DFT results

Q: What does r2SCAN give for monoclinic Ra3Pb(SO4)4 [Pm]?
A: The calculated minimum vertical band gap in the presence of SOC is 4.49 eV.

Q: What does r2SCAN give for Bi2Ti2O7 [Ima2]?
A: The calculated minimum vertical band gap in the presence of SOC is 2.91 eV.
Experiment gives Bi2Ti2O7 (pyrochlore, Fd-3m) a band gap of 2.8 eV (approximate).

Q: What does r2SCAN+rVV10 give for trigonal CeMgI6 [P-31m]?
A: The calculated minimum vertical band gap in the presence of SOC is 0.66 eV.

Task: estimate the r2SCAN+rVV10 result for monoclinic SrAg2SnSe2S2 [C2].
Answer: calculated minimum vertical band gap in the presence of SOC 0.80 eV

Task: estimate the r2SCAN+rVV10 result for rhombohedral K2GaAsI6 [R3].
Answer: calculated minimum vertical band gap in the presence of SOC 0.08 eV

Q: What does r2SCAN+rVV10 give for Sn3BrCl5 [C2/m]?
A: The calculated minimum vertical band gap in the presence of SOC is 2.43 eV.

Task: estimate the r2SCAN+rVV10 result for orthorhombic CsAgHgSe2 [Cmme].
Answer: calculated minimum vertical band gap in the presence of SOC 1.82 eV

Q: What does r2SCAN give for rhombohedral Tl2U3HfO12 [R-3m]?
A: The calculated minimum vertical band gap in the presence of SOC is 1.65 eV.